DFT results

PbCa3S4 in Cmmm by DFT (PBEsol) => volume 23 Å³/atom
TaRu7 in Fm-3m by SevenNet-0 (machine-learned potential) => formation energy -0.1 eV/atom
FeMn$_2$Cr in Fm-3m, no. 225 by DFT (PBEsol) (remark: doubtful: the cell is unstable against strain in DFT) => shear modulus (Hill average) 108.8 GPa, Young's modulus (Hill average) 282.0 GPa, elastic constant C11 315.9 GPa, elastic constant C12 187.8 GPa, elastic constant C44 155.0 GPa, Poisson's ratio (Hill average) 0.296
Pb$_2$CaSrS$_4$ in Imma, no. 74 by HSE06 hybrid DFT => formation energy -1.4 eV/atom
Co$_5$NbTi$_4$ in P4/mmm, no. 123 by DFT (PBEsol) => theoretical band gap 0.0 eV
NiNbSi$_3$ in Cmmm, no. 65, -0.8% uniaxial strain along [001] by vdW-DF3-opt2 => density of states within about 0.2 eV of the Fermi level 0.511 states/eV per atom
Sc$_4$CdSb$_4$Se in R3m, no. 160 by HSE06 hybrid DFT => theoretical band gap 1.9 eV
Ni$_4$Pt$_2$PdFe in P-4m2, no. 115, at 12 GPa by PBEsol+SOC => density of states within about 0.4 eV of the Fermi level 1.211 states/eV per atom, largest spin moment on one atom 2.791 μB, largest orbital moment on one atom, in size 0.071 μB